Simulation summary

- bare C54-TiSi2(001), O atom (bonded to C; O-C 1.14 Å) of intact adsorbed W(CO)6, coverage 0.64 per nm²: RPBE ΔSCF on r2SCAN+rVV10 geometries (remark: its lab check passed, but had no case like this; the thin slab distorts; the surface is metastable, as it has a lower form; at best metastable, as a reacted form is lower; a charge-transfer final state, so the main line may lie higher) oxygen 1s electron binding energy below the Fermi level after calibration against a single experimental peak 533.03 eV
- AlN (aluminum nitride), H$_{i}$-N$_{i}$ pair, charge +1, spin 1/2, about C1 symmetry, nucleus: Al with 4 N at 1.84 to 1.93 Å, 2.73 Å from the atom with the most spin: DD-PBE0 on HSE06 geometries ²⁷Al C$_{Q}$ 15.0 MHz, local spin population from Voronoi analysis 0.020 electrons
- clean Cu(111), (cyclopentadienyl)tris(dimethylamido)hafnium adsorbed on a full inhibitor layer of pyrrole (bound by pyrrole → C4H4N* + ½ H2; 4.0 per nm²), cell footprint 1.48 nm², gas pressure set to 10 Pa: transition-state theory on rev-vdW-DF2//r2SCAN+rVV10 (remark: not checked against measurements; with estimated vibrations) log10 θ$_{eq}$ of the intact molecule at 250 °C, neglecting reactions -8.2
- Sb in place of one Rh atom 2.2 Å below the Rh(111) surface: rev-vdW-DF2 h_Sb above the clean-surface top atomic plane -2.08 Å, displacement Δr of Sb from its nominal lattice site 0.07 Å, minimum Sb–Rh interatomic distance 2.69 Å, QTAIM charge of Sb 0.84 e, maximum host-atom displacement 0.10 Å